bilayer of PtSSe (S-Pt-Se from the bottom) midway between AbC AcB and AbC BaC stacking, sites labeled bottom to top, uppercase for anions and lowercase for cations by DFT (LDA) (remark: not checked against measurements) => energy relative to AbC AcB stacking 25.59 meV per unit cell, interlayer spacing between the facing atomic planes 2.786 Å, electrostatic potential step (vacuum above minus below) 1111.2 mV
bilayer with ZrS$_{2}$ below and ZrSSe above, AbC BaC stacking, ZrSSe layered Se-Zr-S from the bottom, sites labeled bottom to top, uppercase for anions and lowercase for cations, strained to the same lattice parameter by rev-vdW-DF2 (remark: not checked against measurements; sensitive to the choice of valence shells) => energy relative to AbC AcB stacking 3.23 meV per unit cell, interlayer spacing between the facing atomic planes 3.037 Å
antiparallel bilayer with MgBr$_{2}$ over HfSe$_{2}$ in the intermediate stacking half-way from AbC AcB to AbC BaC, sites labeled bottom to top, uppercase for anions and lowercase for cations, strained to the same lattice parameter by DFT (LDA) (remark: not checked against measurements) => energy relative to AbC AcB stacking 16.86 meV per unit cell, interlayer spacing between the facing atomic planes 3.204 Å, electrostatic potential step (vacuum above minus below) 129.6 mV
antiparallel bilayer with CdCl$_{2}$ over SnSe$_{2}$ in the intermediate stacking half-way from AbC AcB to AbC BaC, sites labeled bottom to top, uppercase for anions and lowercase for cations, strained to the same lattice parameter by rev-vdW-DF2 (remark: not checked against measurements; sensitive to the choice of valence shells) => energy relative to AbC AcB stacking 13.50 meV per unit cell, interlayer spacing between the facing atomic planes 3.195 Å
vertically stacked bilayer of SnSSe over PtSe$_{2}$ (SnSSe ordered Se-Sn-S from below) in AbC CbA stacking, sites labeled bottom to top, uppercase for anions and lowercase for cations, strained to the same lattice parameter by HSE06-D3(BJ) on r2SCAN+rVV10 geometries (remark: not checked against measurements; sensitive to the layer spacing, which this method didn't relax) => energy relative to AbC AcB stacking 132.50 meV per unit cell
a bilayer of SnSSe (S-Sn-Se from the bottom) on SnS2 midway between AbC AcB and AbC BaC stacking, sites lettered from the bottom, anions in capitals, strained to a common lattice by rev-vdW-DF2 (remark: not checked against measurements; sensitive to the choice of valence shells) => energy relative to AbC AcB stacking 18.40 meV per unit cell, interlayer spacing between the facing atomic planes 3.052 Å
antiparallel bilayer of CdI2-type ZnBr2 on ZrSe2 midway between AbC AcB and AbC BaC stacking, sites labeled bottom to top, uppercase for anions and lowercase for cations, strained to the same lattice parameter by r2SCAN+rVV10 (remark: not checked against measurements) => energy relative to AbC AcB stacking 16.95 meV per unit cell, interlayer spacing between the facing atomic planes 3.324 Å, electrostatic potential step (vacuum above minus below) 93.8 mV
bilayer with HfSe$_{2}$ below and HfSSe above, AbC BaC stacking, HfSSe layered Se-Hf-S from the bottom, sites labeled bottom to top, uppercase for anions and lowercase for cations, strained to the same lattice parameter by optB86b-vdW (remark: not checked against measurements; sensitive to the choice of valence shells) => energy relative to AbC AcB stacking 2.17 meV per unit cell, interlayer spacing between the facing atomic planes 3.123 Å
antiparallel bilayer of CdI2-type ZnBr2 on ZrS2 with its upper layer shifted 5/6 of the cell's long diagonal from AbC CbA stacking, upper-case anion and lower-case cation sites, lettered from below, strained to a common lattice, AbC AcB located at 1/3 by r2SCAN+rVV10 (remark: not checked against measurements) => energy relative to AbC AcB stacking 40.20 meV per unit cell, interlayer spacing between the facing atomic planes 3.484 Å, electrostatic potential step (vacuum above minus below) 90.3 mV